Crystal  Symmetry  System  Method  Remark  Result
InAlO3  -  2D sheet, two layers, turned 180°, O over a deeper O  r²SCAN+D4  doubtful  electron work function 8.36 eV
Au3CuSn4  P2/m  -  PBE+D3(BJ)  -  formation energy per atom -0.16 eV atom⁻¹
Sc2In2AlGaN6  Cm  2 + 2 superlattice  DFT (PBEsol)  doubtful: it includes the strain energy of another functional's geometry  formation energy per atom -0.93 eV atom⁻¹
NbRu2Al  P4/mmm  -  revPBE  -  calculated band gap 0.00 eV
TaS2  -  2D sheet, two layers, turned 180°, S over S  optB86b-vdW  -  electron work function 6.09 eV
Cd2Hg2S3Se  Pmm2  2 + 2 superlattice  PET-OMat-S (machine-learned potential)  -  formation energy per atom -0.38 eV atom⁻¹
HfZrSO  P3m1  1 + 1 superlattice  optB88-vdW  -  formation energy per atom -2.08 eV atom⁻¹
Hf2S2TeSe  P3m1  2 + 2 superlattice  PBE+D3(BJ)  -  mean density of states in a window of roughly ±0.4 eV centred on EF 0.169 states/eV per atom
PdBrCl  R3m  1 + 1 superlattice  r²SCAN+rVV10  -  V/N 22.0 Å³/atom
InGaSe2  -  sheet, two layers, turned 180°, Se over Se  PBEsol+D3(BJ)  doubtful  electron affinity (EA) 4.52 eV
HfSTe  -  2D sheet, two layers, parallel, S over a hollow  DFT (r2SCAN)  -  electron affinity (EA) 5.23 eV
ZrSeTe  -  sheet  DFT (PBEsol)  -  electron work function 4.96 eV
PbHgTe2  -  2D sheet, two layers, parallel, Te over a hollow  DFT (LDA)  doubtful  valence band maximum below the vacuum level 5.37 eV
AgNiPdSn  P3m1  -  DFT (LDA)  -  V/N 17.3 Å³/atom
PtPdGe2  Pmc21  -  DFT (LDA)  -  formation energy per atom -0.46 eV atom⁻¹
MnPtTeSe  Pmma  1 + 1 superlattice  hybrid DFT (HSE06)  not the ground state  highest spin moment of any atom 4.166 Bohr magnetons
ScInO3  P3m1  3 + 3 superlattice  DFT (PBEsol)  -  formation energy per atom -2.54 eV atom⁻¹
Ta2NbCN2  Amm2  -  DFT (LDA)  -  mean density of states in a window of roughly ±0.4 eV centred on EF 0.255 states/eV per atom
RuOs  P-6m2  3 + 3 superlattice  DFT (PBEsol)  -  calculated density 17.75 g/cm³; mean nearest-neighbor separation 2.645 Å; lattice parameter along the a axis 2.713 Å; lattice parameter c 12.83 Å; average distance between Os and its 12 nearest neighbours 2.687 Å; average distance between Ru and its 12 nearest neighbours 2.676 Å
Sc2TaNbRu4  P4/mmm  1 + 1 superlattice  SevenNet-l3i5 (machine-learned potential)  -  G_Hill 51.37 GPa; E_Hill 141.8 GPa; νH 0.380; longitudinal wave velocity of the polycrystalline aggregate 5.187 km s⁻¹; polycrystalline transverse sound velocity 2.285 km s⁻¹; Debye temperature from elastic wave velocities 303.5 K
SnSSe  -  2D sheet, two layers, turned 180°, Se over Se  r²SCAN+D3(BJ)  doubtful  valence band maximum below the vacuum level 6.64 eV
Mo4S4Se3Te  Pm  -  rSCAN  -  effective mass of electrons 0.63 m_e
Ir2Pd3  Immm  -  DFT (LDA)  -  mean density of states in a window of roughly ±0.4 eV centred on EF 1.361 states/eV per atom
NiPd  P4/mmm  3 + 3 superlattice  DFT (PBEsol)  -  V/N 12.5 Å³/atom